{"compound": "MgCdGe2P4", "space_group": "I-4", "method": "PET-MAD-S 1.6 (machine-learned potential)", "energy of formation [eV per atom]": -0.28}
{"compound": "romarchite (tin monoxide)", "system": "free-standing 2D crystal, 1 layer", "method": "SevenNet-l3i5 (machine-learned potential)", "remark": "doubtful: it includes the strain energy of another functional's geometry", "energy of formation [eV per atom]": -1.26}
{"compound": "Si₃GeSn₂", "space_group": "P3m1", "method": "PBEsol", "energy of formation [eV per atom]": 0.17}
{"compound": "Cd2ZnS2Se", "space_group": "P3m1", "method": "PBE", "energy of formation [eV per atom]": -0.65}
{"compound": "Mn₆ZnGaN₂", "space_group": "Fm3̄m", "method": "LDA", "energy of formation [eV per atom]": -0.44}
{"compound": "lithium indium diselenide", "space_group": "Pna2₁", "method": "PBEsol+D3(BJ)", "remark": "doubtful: it includes the strain energy of another functional's geometry", "energy of formation [eV per atom]": -0.79}
{"compound": "PbSi₃C₃Sn", "space_group": "Pm", "method": "LDA", "remark": "doubtful: it includes the strain energy of another functional's geometry", "energy of formation [eV per atom]": 0.44}
{"compound": "CuSnO2", "space_group": "P4mm", "system": "sheet, 1 layer", "method": "PBE+D3", "energy of formation [eV per atom]": -0.63}
{"compound": "BaSnGe₂", "space_group": "Cmcm", "method": "LDA", "energy of formation [eV per atom]": -0.45}
{"compound": "K₂WBrCl₅", "space_group": "I4mm", "method": "r2SCAN", "energy of formation [eV per atom]": -1.48}
{"compound": "CrPSe₄", "space_group": "C2/m", "system": "free-standing 2D crystal, 1 layer", "method": "rev-vdW-DF2", "energy of formation [eV per atom]": -0.16}
{"compound": "Cs₂BrCl", "space_group": "Fm3̄m", "method": "PBE", "energy of formation [eV per atom]": -1.89}